Calculated properties

Formula  Symmetry  Case  Theory  Remark  Result
Co2Ni3Si10  Immm, no. 71  +3% axial strain in the [100] direction  PBEsol  doubtful: the average over energy may be far from the value at the Fermi level itself, and can even change the other way  DOS within ~0.4 eV of EF 0.183 states/eV per atom
Mg2GeSiO6  R3  -  rigid-ion Morse (force field)  -  stiffness matrix element C44 63.82 GPa
La2AsF2Cl  P4mm  -  PET-MAD-S 1.6 (machine-learned potential)  -  stiffness matrix element C44 26.62 GPa
LuYAl2O6  Imm2, no. 44  -  r2SCAN  -  E_f -3.59 eV per atom